{"compound": "triclinic VBiSrO5", "space_group": "P-1", "method": "r2SCAN meta-GGA", "hole mass (harmonic mean over directions) [m_e]": 2.163}
{"compound": "orthorhombic ordered CdS0.5Se0.5", "space_group": "Pmm2", "system": "indium substituting for cadmium (InCd) (site 5 of 6), substituted fraction x = 1/16", "method": "HSE06 hybrid DFT", "remark": "doubtful: the k-mesh, or the interpolation on it, may be too coarse", "substitution energy [eV]": 1.05}
{"compound": "PdAu6", "space_group": "P4/mmm", "method": "rev-vdW-DF2", "density of states within about 0.4 eV of the Fermi level [states/eV per atom]": 0.305}
{"compound": "orthorhombic Sc2SbBi", "space_group": "Pbcm", "system": "(010) facet, t_film = 3.6 Å", "method": "r²SCAN+SOC", "remark": "doubtful: it includes the strain energy of another functional's geometry", "surface energy [J/m²]": 0.74}
{"compound": "MgSc2In", "space_group": "P4/mmm", "method": "DFT (PBEsol)", "density of states within about 0.4 eV of the Fermi level [states/eV per atom]": 0.877}
{"compound": "trigonal MoTaS3Se", "space_group": "P-3m1", "system": "neutral tantalum on the molybdenum site (TaMo), 36-atom simulation cell", "method": "HSE06 hybrid DFT", "density of states within about 0.4 eV of the Fermi level [states/eV per atom]": 0.340}
{"compound": "rhombohedral Al₄C₃", "system": "Al-site Bi (site 1 of 2), 1 in 28", "method": "TPSS", "remark": "doubtful: it includes the strain energy of another functional's geometry", "substitution energy [eV]": 6.72}
{"compound": "In2Au3Pd2", "system": "slab model of the (100) surface, ~9 Å thick, indexed on the ordered crystal's axes", "method": "r2SCAN meta-GGA", "remark": "doubtful", "density of states within about 0.2 eV of the Fermi level [states/eV per atom]": 0.390}
{"compound": "Fe2P-type Pd2Ge", "method": "DFT-LDA", "density of states within about 0.4 eV of the Fermi level [states/eV per atom]": 0.233}
{"compound": "monoclinic RhMnCl6", "space_group": "C2", "system": "two-dimensional crystal, 1-layer slab", "method": "r²SCAN+rVV10", "magnetic moment [μB per atom]": 0.50}
{"compound": "monoclinic Ta2La5O12", "space_group": "C2/m", "method": "MACE-MPA-0 (machine-learned potential)", "formation energy [eV per atom]": -3.48}
{"compound": "HfZr4TiN6", "space_group": "P4mm", "system": "Se substituting for N (site 6 of 6), 1 in 24", "method": "r2SCAN meta-GGA", "remark": "doubtful", "substitution energy [eV]": 4.82}